{"formula": "ZnAl2TaS6", "sg": "R-3m, #166", "xc": "r²SCAN+rVV10", "largest atomic moment [μB]": 0.19, "magnetisation [T]": 0.02, "size of the spin polarisation at Fermi level [%]": 4, "lead of parallel spins over the best other order [meV per magnetic atom]": 4}
{"formula": "monoclinic CrS", "experimental value": "ordered moment = 3.4 μB (for Cr, 77 K)", "xc": "r2SCAN", "largest atomic moment [μB]": 3.31, "magnetisation [T]": 0.00, "lead of parallel spins over the best other order [meV per magnetic atom]": -103.8}
{"formula": "Fe3Ni2N", "sg": "C2/m, #12", "xc": "r2SCAN", "largest atomic moment [μB]": 2.71, "magnetisation [T]": 1.72, "size of the spin polarisation at Fermi level [%]": 63, "lead of parallel spins over the best other order [meV per magnetic atom]": 14}
{"formula": "Fe2UO6", "sg": "P-31m, #162", "xc": "r²SCAN+U", "largest atomic moment [μB]": 3.98, "magnetisation [T]": 0.00, "lead of parallel spins over the best other order [meV per magnetic atom]": -11}
{"formula": "MnCoIrSi", "sg": "F-43m", "xc": "r2SCAN", "largest atomic moment [μB]": 3.42, "magnetisation [T]": 1.18, "size of the spin polarisation at Fermi level [%]": 100, "lead of parallel spins over the best other order [meV per magnetic atom]": 206}
{"formula": "Nd4Cu5O11", "sg": "C2/m, #12", "xc": "r2SCAN", "remark": "4f moments left out", "largest atomic moment [μB]": 0.58, "magnetisation [T]": 0.00, "lead of parallel spins over the best other order [meV per magnetic atom]": -49}
{"formula": "Co3Ni", "sg": "I4/mmm, #139", "xc": "r2SCAN", "largest atomic moment [μB]": 2.01, "magnetisation [T]": 1.70, "size of the spin polarisation at Fermi level [%]": 61, "lead of parallel spins over the best other order [meV per magnetic atom]": 168}
{"formula": "AlCr4Se8", "sg": "F-43m, #216", "xc": "r2SCAN", "largest atomic moment [μB]": 2.85, "magnetisation [T]": 0.45, "size of the spin polarisation at Fermi level [%]": 100, "lead of parallel spins over the best other order [meV per magnetic atom]": 15}
{"formula": "KNb2Fe4P4", "sg": "I4/mmm", "xc": "r2SCAN", "largest atomic moment [μB]": 2.45, "magnetisation [T]": 0.00, "size of the spin polarisation at Fermi level [%]": 0.00, "lead of parallel spins over the best other order [meV per magnetic atom]": -28}
{"formula": "Gd2UO6", "sg": "Immm, #71", "xc": "r2SCAN", "largest atomic moment [μB]": 6.87, "magnetisation [T]": 0.00, "lead of parallel spins over the best other order [meV per magnetic atom]": -2}
{"formula": "Ni2GaAl3O8", "sg": "P4122, #91", "xc": "r2SCAN", "largest atomic moment [μB]": 1.63, "magnetisation [T]": 0.00, "lead of parallel spins over the best other order [meV per magnetic atom]": -5}
{"formula": "RbAg2F4", "sg": "P21/m", "xc": "r2SCAN", "remark": "the magnetic order is undecided", "largest atomic moment [μB]": 0.31, "magnetisation [T]": 0.10, "size of the spin polarisation at Fermi level [%]": 61, "lead of parallel spins over the best other order [meV per magnetic atom]": 1}
{"formula": "GaCr2VN2", "sg": "P-6m2, #187", "xc": "r2SCAN", "largest atomic moment [μB]": 2.22, "magnetisation [T]": 0.00, "size of the spin polarisation at Fermi level [%]": 0.00, "lead of parallel spins over the best other order [meV per magnetic atom]": -186}
{"formula": "Cr2Mn2Al", "sg": "R-3m", "xc": "r2SCAN", "largest atomic moment [μB]": 3.52, "magnetisation [T]": 0.00, "size of the spin polarisation at Fermi level [%]": 0.00, "lead of parallel spins over the best other order [meV per magnetic atom]": -275}
{"formula": "FeMo3O6", "sg": "Pc, #7", "xc": "r²SCAN+U", "largest atomic moment [μB]": 3.82, "magnetisation [T]": 0.20, "lead of parallel spins over the best other order [meV per magnetic atom]": -201}
{"formula": "Cu2GeO5", "sg": "P1", "xc": "r2SCAN", "largest atomic moment [μB]": 0.65, "magnetisation [T]": 0.00, "size of the spin polarisation at Fermi level [%]": 0.00, "lead of parallel spins over the best other order [meV per magnetic atom]": -46}